Ge2SbGaTe5 (space group P3m1, no. 156), P3m1-type order, 20% pairs of dissimilar atoms by DFT (PBE) → density of states within about 0.4 eV of the Fermi level 0.335 states/eV per atom
Cd2HfO4 (space group Pbam, no. 55) by DFT (PBEsol) → hole mass (harmonic mean over directions) 1.103 m_e
Ti2NbVN4 (space group C2/m), +0.8% biaxial strain in the (100) plane by MACE-MPA-0 (machine-learned potential) → energy relative to the unstrained cell 1.321 meV/atom, mean in-plane stress, positive in tension 2.727 GPa
CaSe2 (space group I4/mmm) by PBE0@PBE → calculated band gap 1.8 eV
Fe2Co3Ni3 (space group R-3m) by RPBE → net moment 1.5 μB/atom
RbCaBr2I (space group Pmma, no. 51) by r2SCAN+D4 (remark: doubtful) → hole mass (harmonic mean over directions) 1.022 m_e
Ba3Ru2SnO9 (space group Cmmm, no. 65) by HSEsol → largest spin moment on one atom 1.168 μB
Pt3CoGe2Si2 (space group Pm, no. 6) by DFT (PBE) → calculated band gap 0.0 eV